Computed values

WMoN4 [F-43m] by r2SCAN => E_f -0.20 eV atom⁻¹
LiMgSc5V2N8 [P2/m] by r2SCAN => E_f -1.66 eV atom⁻¹
Ni2O5ZnZr [Cm, No. 8] by r²SCAN+U => E_f -2.11 eV atom⁻¹
Bi2O5S [Cc, No. 9] by r²SCAN+rVV10 => E_f -1.47 eV atom⁻¹
HfNb2O5 [P-1, No. 2] by r2SCAN => E_f -3.00 eV atom⁻¹
aluminum trihydride [R-3c, No. 167] by r2SCAN => E_f -0.07 eV atom⁻¹; vs experiment: formation enthalpy = -2.73 kcal/mol (298 K)
Ba4P4Si [P4_2/nmc, No. 137] by LAK => E_f -1.12 eV atom⁻¹
Na3O2Rh [Ibam, No. 72] by r2SCAN => E_f -1.06 eV atom⁻¹